DFT results

Crystal  Symmetry  Case  Functional  Remark  Result  experimental value
ZrSSe  P3m1  -  HSE06@PBE  -  calculated minimum direct band gap 2.277 eV  -
K₄ZnP₂  R-3m  neutral missing Zn atom (VZn), +1% biaxial (0001) strain, 28-atom supercell, elemental reference states  PET-OMat-S (machine-learned potential)  -  formation energy E_f 2.00 eV  -
VSn₂S₃Se₃  Cm  atomically thin sheet, 1L  PBE+D3(BJ)  -  E_f -0.41 eV atom⁻¹  -
Sn₂GeSeTe₂  P3m1  neutral missing Sn atom (VSn) (next to 6 Te), 24-atom host supercell  PBEsol  -  mean outward displacement of first-shell atoms from the defect site -0.079 Å; maximum host-atom displacement Δr_max 0.317 Å  -
Na₅LiC₆  Imm2  (010) surface, 12.1-Å-thick slab  r2SCAN+D3(BJ)-ATM  -  ionization potential 4.89 eV  -
Ga₆As₅Sb  P1  neutral As interstitial (Asᵢ), 24-atom host supercell  PBEsol  -  maximum host-atom displacement Δr_max 1.268 Å  -
δ-MoN  P6₃mc  neutral missing N atom (VN) (site 2 of 2), N-rich environment, 32 atoms per supercell  PBEsol  -  formation energy E_f 2.00 eV  -
InAl₂P₃  Pmm2  neutral missing P atom (VP) (site 3 of 4), 24-atom host supercell  r2SCAN  -  mean outward displacement of first-shell atoms from the defect site -0.186 Å; maximum host-atom displacement Δr_max 0.807 Å  -
ZrSe3  P21/m  sheet, 1 layer  LDA  -  ionization potential 5.43 eV  -
InSb-I  -  P replacing Sb (PSb), 1 of 16 replaced  PBE  -  lattice parameter along the a axis 6.595 Å; average distance from the impurity site to the 4 nearest atoms 2.642 Å; change in average atomic volume -1.992 %  -
C40 VSi₂  -  (0001) surface, 6.4-Å-thick slab  PW91  doubtful: it includes the strain energy of another functional's geometry  surface energy 2.08 J/m2  -
CoAu  P4/mmm  -  PBE  -  orientation-averaged ρλ product 7.568 10⁻¹⁶ Ω m²; ρλ perpendicular to the c-axis 7.790 10⁻¹⁶ Ω m²; ρ0λ along c 7.159 10⁻¹⁶ Ω m²; ΔE_mix vs. Fm-3m Au and Fm-3m Co 250.2 meV/atom  -
Al4HfZrC5  Cm  Sn substituting for Al (site 1 of 4), 1 in 12  PBE  -  lattice parameter along the a axis 5.821 Å; b-axis lattice constant 3.361 Å; lattice parameter c 13.94 Å; average distance from the impurity site to the 4 nearest atoms 2.153 Å; change in average atomic volume 1.989 %  -
CoNiSi₄  R-3m  (11-20) surface, 3.8-Å-thick slab  rev-vdW-DF2  -  workfunction 4.74 eV  -
In₃Al₂BN₆  P31m  -  TPSS  -  electron band mass 0.12 mₑ  -
BaSrCoNiO₅  Pmmm  -  WC  -  net magnetization 0.47 μB/atom  -
ordered Hf₀.₇₅Zr₀.₂₅O₂  Pmm2  N replacing O (NO) (site 2 of 6), 6.25% N doping  PBEsol  doubtful  largest on-site spin moment 0.492 μB  -
Al₄As₃N  Pm-3m  -  PW91  doubtful: it includes the strain energy of another functional's geometry  E_mix (ref. AlN and AlAs, both Fm-3m) 484.4 meV/atom  -
CaHF  F-43m  (110) surface, 7.6-Å-thick slab  PBE  -  EA 0.98 eV  -
zinc-blende AlSb  -  (110) surface, 4.4-Å-thick slab  HSE06@PBE  -  calculated band-gap energy 2.06 eV  bulk AlSb (F-43m): band gap 1.6 eV (300 K)
ordered InP₀.₈Sb₀.₂  Cm  -  PBE+D3(BJ)  -  calculated E_gap (HOMO-LUMO) 0.000 eV  -
cubic Cs₂SnBr₆  -  (111) surface, 6.2-Å-thick slab  RPBE  -  EA 4.20 eV  -
In2GaAl3P3As3  Cm  (010) surface, 18.2 Å film  r2SCAN  -  ionization potential 5.49 eV  -
HgCd₂S₂Se  P3m1  In replacing Cd (InCd) (next to 3 S and 1 Se), 25% In doping  WC  doubtful  total magnetic moment per cell 0.000 μB; largest on-site spin moment 0.000 μB  -
wurtzite MgTe  -  (11-20) surface, 9.2-Å-thick slab  PBE  -  ionization potential 5.90 eV  -
Ti2SiTe6  C2/m  (010) surface, 3.6 Å film  revPBE  doubtful: it includes the strain energy of another functional's geometry  surface energy 0.10 J/m2  -
ordered Si₀.₅Ge₂.₅N₄  Cc  neutral missing Ge atom (VGe) (site 5 of 5), 28-atom host supercell  PBE+D3(BJ)  -  total magnetic moment per cell 3.999 μB; largest on-site spin moment 0.634 μB  -
ZrSiC₂  P6₃mc  -  PET-OMAD-S (machine-learned potential)  -  B0 158 GPa  -
PtHg₄  Im-3m  -  r2SCAN  -  DOS within ~0.4 eV of EF 0.171 states/eV per atom  -
NiCu₂  Fm-3m  Mn replacing Ni (MnNi), 1 of 8 replaced  PBEsol  -  substitution energy E_sub 0.54 eV  -
Ga₄Sb₃Bi  P-4m2  P replacing Sb (PSb) (site 2 of 2), 1 of 12 replaced  RPBE  doubtful: it includes the strain energy of another functional's geometry  substitution energy E_sub 0.00 eV  -
InB₃N₂P₂  Cm  -  r2SCAN  -  calculated band-gap energy 0.00 eV  -